{"formula": "Al₈MoTi₃", "sg": "Amm2", "case": "neutral interstitial carbon atom, supercell size: 36 atoms", "xc": "optB88-vdW", "density of states N(E) averaged over approximately EF ± 0.4 eV [states/eV per atom]": 0.561}
{"formula": "As₃B₃GaSb", "sg": "Pmm2", "case": "zinc dopant on a boron site (site 2 of 3), substitution level 1/12", "xc": "PBEsol", "calculated HOMO-LUMO energy gap ΔEHL [eV]": 0.000}
{"formula": "GeMg₂N₄Si", "sg": "P2₁", "case": "neutral missing germanium atom, 32-atom supercell, referenced to the pure elements", "xc": "LDA", "energy of formation [eV]": 10.0}
{"formula": "L10 CoPt", "sg": "P4/mmm", "case": "(110) facet, film 9.5 angstroms in thickness", "xc": "rVV10", "net spin moment [μ_B/atom]": 1.2}
{"formula": "Ge3Sc2Se3Te3", "sg": "P-1", "case": "As substituting for Se (6-fold site), 1 in 9", "xc": "LDA", "calculated HOMO-LUMO energy gap ΔEHL [eV]": 0.000}
{"formula": "Se₄TeZn₅", "sg": "I-4m2", "xc": "PBE", "length of lattice vector a [Å]": 4.123, "c-axis length [Å]": 29.00, "density ρ [g/cm3]": 5.191, "average distance from each atom to its closest neighbor [Å]": 2.508, "shortest interatomic distance [Å]": 2.493}
{"formula": "HfMoN₅Ti₂Zr", "sg": "Cm", "xc": "RPBE", "calculated electronic band gap [eV]": 0.0}
{"formula": "Pb₂Pd", "sg": "I4/mcm", "case": "silver dopant on a palladium site, substitution level 1/8", "xc": "SevenNet-0 (machine-learned potential)", "substitutional energy [eV]": 0.7}